Calculated properties

crystal  space group  system  theory  remark  result
cubic PdRh2Se4  Fd-3m  Ru at the Rh position (Ru_Rh), dopant: Ru, 12.5%  r2SCAN+rVV10  -  D(E) averaged from about 0.4 eV below to about 0.4 eV above E_F 0.537 states/eV per atom
Co3Ni4  I4/mmm  Zn substituting for Co (next to 4 Co and 8 Ni), 16.7% Zn  r2SCAN+rVV10  -  D(E) averaged from about 0.4 eV below to about 0.4 eV above E_F 0.944 states/eV per atom; spin polarization P close to the Fermi level -69.07 %; total spin moment per cell 14.3 μ_B; highest spin magnetic moment among all atomic sites 1.966 μ_B
CdHg2S3  C2  -  r2SCAN+D3(BJ)  -  unit-cell parameter a 6.938 angstrom; b 4.221 angstrom; c-axis length 9.632 angstrom
orthorhombic copper zinc germanium selenide  Fmm2  -  HSE  -  median of the optical transition energies 5.268 eV
Ti2ZnAl3  Cmmm  (100) surface, 3.8 Å film  vdW-DF3-opt1  -  work function 4.26 eV
monoclinic Pb4AtI7  Cm  -  rVV10  -  computed energy band gap 1.89 eV
tetragonal Ca2Au2Zn(100) surface  P4/mbm  film thickness 7.3 Å  PBEsol+D3  -  work function 2.81 eV
TiP-type molybdenum monocarbide  -  In at the Mo position (In_Mo) (site 1 of 2), 1 in every 16 substituted  optB88-vdW  -  D(E) averaged from about 0.4 eV below to about 0.4 eV above E_F 0.451 states/eV per atom
TaNi2Al3  P4/mmm  neutral Ni vacancy, 24-atom cell  r2SCAN+rVV10  -  D(E) averaged from about 0.4 eV below to about 0.4 eV above E_F 0.344 states/eV per atom
MoPt4Ni3  C2/m  neutral Pt-on-Ni antisite (next to 4 Ni and 8 Pt), 32-atom cell  vdW-DF-cx  -  D(E) averaged from about 0.4 eV below to about 0.4 eV above E_F 1.336 states/eV per atom; spin polarization P close to the Fermi level -8.69 %; total spin moment per cell 2.267 μ_B; highest spin magnetic moment among all atomic sites 0.315 μ_B
monoclinic PbCO2Cl  C2/m  B at the C position (B_C), 1 in every 8 substituted  HSE  -  unit-cell parameter a 6.046 angstrom; b 5.996 angstrom; c-axis length 9.650 angstrom; avg. dopant–NN distance (2 neighbors) 1.294 angstrom; per-atom volume change ΔV/V_0 0.530 %
monoclinic Sc6IrAg5  C2/m  neutral Ir-on-Ag antisite (Ir_Ag) (site 2 of 3), supercell size: 36 atoms  GGA-PBEsol  -  D(E) averaged from about 0.4 eV below to about 0.4 eV above E_F 0.786 states/eV per atom
hexagonal W2MoCrN4  P-6m2  neutral vacancy on the N sublattice (V_N) (next to 3 Cr and 3 W), supercell size: 32 atoms  PBEsol+DMFT  -  long-time d-shell moment in the paramagnet (maximum over sites) 0.392 μ_B; largest unscreened (instantaneous) d-shell local moment 1.992 μ_B
tetragonal RhNi3(100) surface  I4/mmm  film thickness 7.1 Å  GGA-PBEsol  -  mean NN distance 2.453 angstrom; film thickness measured between the outermost atomic centers 5.332 angstrom; smallest interatomic separation 2.442 angstrom
tetragonal Co4Al3SiGe4  I-42m  -  PET-OMat-S (machine-learned potential)  -  E_f -0.26 eV/atom
trigonal WMoSe2Te2  P3m1  Bi at the Te position (Bi_Te) (site 2 of 4), 1 in every 12 substituted  DFT-LDA  doubtful  total spin moment per cell 0.250 μ_B; highest spin magnetic moment among all atomic sites 0.056 μ_B